First-principles data

At the GGA-PBEsol level, the (101) facet of Ba2Rh [P42/mnm] (7.7 Å thick film) shows a workfunction of 2.20 eV.

According to r2SCAN meta-GGA, the (10-10) facet of Cs4RbCuSb2 [R-3m] (9.1 Å thick film) has an average nearest-neighbour interatomic distance of 3.266 angstrom, a slab thickness between the outermost nuclei of 12.02 angstrom and a separation of the closest pair of atoms of 2.492 angstrom.

According to r2SCAN meta-GGA, Mg-site Ru (site 1 of 2) in Mg2SiO4 [P-3m1] (1 in every 8 substituted) has a ΔE_sub of 6.22 eV.

At the revTPSS level, a neutral Te interstitial in PtTe2 [Pa-3] (24-atom cell, Pt-rich) (remark: doubtful: it includes the strain energy of another functional's geometry) shows an energy of formation of 3.47 eV.

According to GGA-PBEsol, ZrNbPd12Sb2 [I4/mmm] has a ΔEf of -0.51 eV/atom.

At the HSE12 level, the (100) facet of ScSeS [P-1] (7.4 Å thick film) shows a conduction band minimum below the vacuum level of 3.39 eV.

According to r2SCAN meta-GGA, Pt-site W in PtN2 [Pa-3] (1 in every 8 substituted) has a M_tot per cell of 2.098 Bohr magnetons and a highest spin moment of any atom of 1.536 Bohr magnetons.

At the PET-OMAD-S (machine-learned potential) level, Si-site Bi (5-fold site) in Ca2Pt7GaSi3 [I-4m2] (1 in every 6 substituted) shows a ΔE_sub of 2.58 eV.

At the GGA-PBEsol level, the (100) surface of LuAlSi [Cmcm] (7.9 Å film) (remark: doubtful) shows a DOS within ~0.2 eV of EF of 0.464 states/eV per atom.

According to SG4, a thin film exposing the (11-20) face of InAu2SbBi2 (approximately 9 Å thick, indexed in the ordered unit cell, with Al on the outermost In sites) has a workfunction of 4.02 eV.

According to r2SCAN meta-GGA, a neutral Si vacancy (site 1 of 2) in SnGeSi2O8 [P2] (24-atom host supercell) has a M_tot per cell of 4 Bohr magnetons and a highest spin moment of any atom of 0.597 Bohr magnetons.

At the HISS level, a neutral O interstitial in Ta4CuGa [P4/mcc] (24-atom cell) shows a DOS within ~0.4 eV of EF of 0.447 states/eV per atom.

At the rev-vdW-DF2 level, the (11-20) facet of ScO [R-3m] (13.1 Å thick film) (remark: doubtful: it includes the strain energy of another functional's geometry) shows a γ_surf of 1.26 J/m2.

At the rVV10 level, a two-dimensional structure of InSbSe3 [Cmc21] (1-layer) shows a conduction band minimum below the vacuum level of 5.13 eV.

According to r2SCAN meta-GGA, the (110) facet of NbV4W5 [P4/mmm] (8.7 Å thick film) has a workfunction of 4.82 eV.

According to GGA-PBEsol, the (11-20) facet of YScCSe [R3m] (7.1 Å thick film) has a γ_surf of 1.37 J/m2.

At the HSE06 hybrid DFT level, the (010) surface of Ag2SiTe3 [Cc] (19.9 Å film) shows a computed energy band gap of 1.36 eV.

At the GGA-PBEsol level, Sn-site Sb in TmPd2Sn [Fm-3m] (1 in every 8 substituted) shows a DOS within ~0.4 eV of EF of 2.064 states/eV per atom, a spin polarization near the Fermi level of -77.77 %, a M_tot per cell of 11.68 Bohr magnetons and a highest spin moment of any atom of 1.459 Bohr magnetons.

According to DFT-LDA, Al5N3As2 [C2] has a CBM effective mass of 0.28 m0.

According to MACE-MPA-0 (machine-learned potential), BaPt2Zn4 [P42/mnm] has a volume per atom of 19.2 Å³/atom.

At the HSE06+D3 level, a two-dimensional structure of La2SnI2 [P-3m1] (1-layer) shows a computed smallest direct gap of 0.785 eV.

According to r²SCAN+SOC, LaSc5Rh4 [P4/mmm] (remark: doubtful) has a DOS within ~0.2 eV of EF of 0.575 states/eV per atom.

At the r2SCAN meta-GGA level, the (100) facet of Mg6AuZn [I4/mmm] (9.1 Å thick film) shows a γ_surf of 0.80 J/m2.

According to r2SCAN meta-GGA, the (10-10) facet of Y2PdAs2 [P63mc] (14.7 Å thick film) has a DOS within ~0.2 eV of EF of 0.205 states/eV per atom.

At the HSE06 hybrid DFT level, CsK3V4N8 [P-4m2] (remark: doubtful: the cell and its end members may not have kept one structure) shows an energy of mixing ΔE_mix (reference states: CsVN2 and KVN2, both in space group Fd-3m) of -1.805 meV/atom.

According to HSEsol, a two-dimensional structure of InClBr2 [C2] (3-layer slab) has a computed energy band gap of 4.07 eV.

According to r2SCAN meta-GGA, ZnIn5As5Sb [C2] (pair in the close arrangement) (remark: doubtful: the reference from which the result counts may be unsound) has a defect pairing energy (negative when pairing is favourable) of 0.005 eV.

At the optPBE-vdW level, Ta-site Nb in TaWSSe3 [P-6m2] (1 in every 6 substituted) shows a DOS within ~0.4 eV of EF of 0.431 states/eV per atom.

According to HSE06 hybrid DFT, MnPd14Ga [P4/mmm] has a DOS within ~0.4 eV of EF of 0.504 states/eV per atom, a spin polarization near the Fermi level of -43.27 % and a highest spin moment of any atom of 4.406 Bohr magnetons.

At the GGA-PBEsol level, the (11-20) facet of Bi2AsS [R-3m] (8.0 Å thick film) shows a γ_surf of 0.40 J/m2.

According to HSE06 hybrid DFT, the (110) surface of MgNi2Al [P4/mmm] (8.1 Å film) has a workfunction of 4.30 eV.

At the PET-OMat-S (machine-learned potential) level, Sn2SiGe4C [Pm] shows a ΔEf of 0.32 eV/atom.